Calculated properties

Within r²SCAN + harmonic transition-state theory, a Si dangling bond (backed by two Si and one O) near the interface of HfO2/SiO2 on Si(001) (model 2) (0.5 Å into the Si from interface 1, the upper (001) face of Si against SiO2, total charge -1, reaction: Si-H + H in a bond of the channel → bare Si + H2) (remark: one path at one site in one model; the bonds that change differ from those named; an end point may not be fully relaxed; the reactants have a lower arrangement; only H's modes are counted; no tunnelling; the same calculation in HSE06 missed its lab check) is found to have a hydrogen-to-deuterium isotope effect on the forward reaction rate at 125 °C of 3.5 and a hydrogen-to-deuterium isotope effect on the forward reaction rate at 400 °C of 2.2. Within r²SCAN+rVV10, MoS2 (P63/mmc) (2H polytype, in tension along [0001], other stresses relaxed) is found to have a frequency of the softest non-translational phonon mode in a small supercell under 8.8% tensile strain (negative values denote imaginary modes) of 0.41 THz. Within r²SCAN ΔSCF, an O atom (neighbours In at 2.02 Å (which has 5 O), In at 2.13 Å (6 O), In at 2.16 Å (5 O), In at 2.51 Å (5 O); 2.73 Å from the defect) at an O vacancy holding one H (charge +1; as H on metal; the missing O was bonded to 2 In, 1 Ga and 1 Zn; nearest metals Ga at 1.8 Å, Zn at 2.1 Å, In at 2.2 Å, In at 2.5 Å and In at 3.4 Å) in amorphous In-Ga-Zn oxide (In:Ga:Zn = 3:2:1) (remark: not checked against measurements; a learned potential made the glass; without the cell's charged background, about 0.2 eV higher per unit of positive charge) is found to have an O 1s binding energy relative to the average for oxygen in the defect-free film of 0.43 eV. Within PBEsol on HSE06 geometries, Be at the Ga position complexed with P at the N position in GaN (gallium nitride) (charge 0, spin 1/2, about Cs symmetry, nucleus: Ga with 4 N at 1.97 to 1.98 Å, 3.14 Å from the atom with the most spin) is found to have a ⁶⁹Ga quadrupole coupling constant of 6.60 MHz and a net unpaired spin inside the atomic Voronoi polyhedron of 0.000 electrons. Within ωB97M-V/SMD//B3LYP-D4, SiF3–NHCH3 + H2O (aqueous Si–N cleavage, SiCN cluster model) (in neat water with 3 additional explicit waters, associative route) (remark: this method missed its lab check; ωB97M-V's Si-N barriers are far below those from measured etch rates) is found to have a gas-phase electronic energy component of the Gibbs free energy of activation at 25 °C of 28.2 kJ mol⁻¹, an implicit solvation term in ΔG‡ (25 °C) of 27.2 kJ mol⁻¹, a ZPE contribution to ΔG‡ at 25 °C of -7.9 kJ mol⁻¹, a thermal contribution to the activation enthalpy (excluding zero-point energy) at 25 °C of 0.2 kJ mol⁻¹ and a −TΔ‡S (25 °C) of -0.7 kJ mol⁻¹. Within harmonic transition-state theory on optB88-vdW//rev-vdW-DF2, the reaction Ru(chd)(CO)3* → Ru(cyclo[CH2CHCHCHCHCH])(CO)3* + H* on Ru(10-15) precovered with 11.8 H per nm² (1.69 nm² cell, chd: 1,3-cyclohexadiene) (remark: the same calculation in rev-vdW-DF2 missed its lab check on clean surfaces' barriers; may be too fast, as any rise to the separated fragments isn't counted) is found to have a decadic logarithm of the reactive sticking coefficient at 300 °C in the absence of blocking by the layer of 0.0. An O atom (bonded to 3 Ga at 1.84 to 2.00 Å) (the highest in coupling of 3 such) in non-crystalline Ga2O3 (quenched sample no. 6, free of defects) was studied in r²SCAN with semicore states (remark: such values missed their lab check; a learned potential made the glass), where its C_Q(¹⁷O) equals 6.20 MHz. A surface Hf atom (bonded to 3 O and 3 F, and to Cl of the adsorbate; 2.7 Å below the adsorbate-free surface's top heavy atom) beside reacted Si2Cl6 (split into Cl5FSi2 (with F from the slab, on Hf) and Cl (on Hf)) on HfO2 (amorphous, 6.7 surface F per nm²) (coverage = 0.84/nm2) was studied in r²SCAN ΔSCF on r²SCAN+rVV10 geometries (remark: its lab check passed, but had no case like this; one small patch, and a learned potential made the glass; the surface is metastable, as it has a lower form; its calibration, in a metal, may not carry over; other products may be lower; less sure for a transition metal in a compound), where its Hf 4f7/2 BE (vs. E_vac of the adsorbate-free surface, one-point calibration to experiment) equals 22.75 eV.